Calculated properties

CuGaW2O8 in P2, monoclinic was studied in r²SCAN, where its volume per atom equals 10.7 Å³/atom.
TiSnSe4 in P3m1 (on the lattice of TiSnS4) was studied in PBE+D3(BJ), where its mean nearest-neighbour distance equals 2.588 angstrom and its Se-site bond length averaged over the 3 nearest neighbours equals 2.589 angstrom.
Within PBE+D3+SOC, Ag3Cu3Al2 in R-3m, rhombohedral (-3.6% biaxial strain in the (0001) plane) (remark: doubtful: the k-mesh, or the interpolation on it, may be too coarse) is found to have an electronic density of states near the Fermi level (within about 0.2 eV) of 0.265 states/eV per atom.
Within GGA-PBEsol, a 2D form of InSbSTe2 (remark: doubtful) is found to have a valence band maximum below the vacuum level of 5.33 eV.
Within CHGNet 0.3.0 (machine-learned potential), Ga2AlN3 in P3m1, trigonal (+1.5% uniaxial strain along [11-20]) is found to have an E_strain of 1.250 meV atom⁻¹ and a uniaxial stress (+ tensile, − compressive) of 2.149 GPa.
matlockite-type BaFI was studied in GGA-PBEsol, where its minimum optical phonon frequency ω_min at the Γ point (imaginary modes negative) equals 65.95 1/cm, its direction-averaged optical dielectric constant equals 3.903, its isotropically averaged refractive index n(λ → ∞) equals 1.976 and its birefringence n∥ − n⊥ relative to the optic axis equals -0.048.
Within PBE+D3(BJ), In3GaSe2S2 in R3m (-1% biaxial strain in the (0001) plane) is found to have a hole conductivity effective mass (directional harmonic mean) of 0.259 m_0.
Cd3Hg2Zn2Te7 in R3m, rhombohedral was studied in GGA-PBE, where its a equals 4.600 angstrom, its cell parameter along the c axis equals 79.03 angstrom, its D_calc equals 6.061 g/cm³, its mean nearest-neighbour distance equals 2.793 angstrom, its minimum distance from Zn to its nearest neighbors equals 2.675 angstrom and its d_max from Zn to its first coordination shell equals 2.770 angstrom.
Within HSE, Hf2ZrVO8 in Cmmm is found to have a calculated Eg of 2.70 eV.
RuPt in P4/mmm was studied in r²SCAN+rVV10, where its volume per atom equals 14.3 Å³/atom.
Within MACE-MPA-0 (machine-learned potential), Fe2PtPd in Pmmm is found to have a bulk modulus B0 of 187 GPa.
Cs2SnI6 (cesium tin(IV) iodide) in Fm-3m, cubic (+2% uniaxial strain along [111]) was studied in WC, where its E_strain equals 1.396 meV atom⁻¹ and its uniaxial stress (+ tensile, − compressive) equals 0.527 GPa.
Within GGA-PBEsol, ordered Cd0.5Hg0.5Se in P-4m2, tetragonal is found to have a D_calc of 6.841 g/cm³, a mean nearest-neighbour distance of 2.643 angstrom, an a of 4.328 angstrom, a cell parameter along the c axis of 6.103 angstrom and a Se-site bond length averaged over the 4 nearest neighbours of 2.648 angstrom.
Within GGA-PBE, TiRuC in P-62m (on the lattice of ZrRuC) is found to have a mean nearest-neighbour distance of 2.385 angstrom and a Ti-site bond length averaged over the 11 nearest neighbours of 2.672 angstrom.
Pb3Sn3S5Se in Cm, monoclinic (-4.5% biaxial strain in the (001) plane, other dimensions held) was studied in PET-OMat-S (machine-learned potential), where its average in-plane stress (tensile positive) equals -6.844 GPa.
Within LDA, Ag3BO3 (silver orthoborate) in R32, rhombohedral (+2.4% uniaxial strain along [0001], other dimensions held) (remark: doubtful: the average over energy may be far from the value at the Fermi level itself, and can even change the other way) is found to have an electronic density of states near the Fermi level (within about 0.2 eV) of 0.238 states/eV per atom.